DFT results

Sc2Ni3Si [P63/mmc], (10-10) surface, 12.8 Å film by hybrid DFT (HSE06) → calculated electronic band gap 0.00 eV
Zr2N2Te [P-3m1] by DFT (LDA) → calculated electronic band gap 0.00 eV
HfZr$_3$O$_8$ [I$\bar{4}$2m, tetragonal] by LAK → calculated electronic band gap 4.81 eV
ScAg3AsPO8 [Cm] by HSE12s → calculated electronic band gap 3.31 eV
Cu2Si [P-62m], (10-10) surface, 21.9 Å film by hybrid DFT (HSE06) → calculated electronic band gap 0.00 eV
CaPdZnGa(11$\bar{2}$0) [R3m, rhombohedral], film thickness 4.3 Å by hybrid DFT (HSE06) → calculated electronic band gap 0.00 eV
Fe$_4$PtNi(110) [Pmmm, orthorhombic], film thickness 6.2 Å by HSE12s → calculated electronic band gap 0.00 eV
MgAc$_2$O$_4$(100) [I4/mmm, tetragonal], film thickness 9.8 Å by HISS → calculated electronic band gap 3.62 eV
Al2Te3 [I41md] by hybrid DFT (HSE06) → calculated electronic band gap 2.44 eV [experimental value: Al2Te3 (phase not stated): band gap = 2.4 eV]
NaGaSi [P6$_3$/mmc, hexagonal] by HISS → calculated electronic band gap 0.75 eV
Mo$_3$Al$_8$(100) [C2/m, monoclinic], film thickness 4.5 Å by r2SCAN+SOC → calculated electronic band gap 0.00 eV
Y8ZnAl2 [C2/m] by HISS → calculated electronic band gap 0.00 eV
TlCuHfS$_3$(110) [Cmcm, orthorhombic], film thickness 10.6 Å by hybrid DFT (HSE06) → calculated electronic band gap 2.00 eV
TaAu5 [P-62m], (10-10) surface, 8.5 Å film by optB88-vdW → calculated electronic band gap 0.00 eV
VPdAu [I4mm], (110) surface, 9.7 Å film by HSEsol → calculated electronic band gap 0.00 eV
Zr$_3$S$_3$Se$_2$Te [Cm, monoclinic], sheet, 2 layers thick by HSEsol → calculated electronic band gap 0.52 eV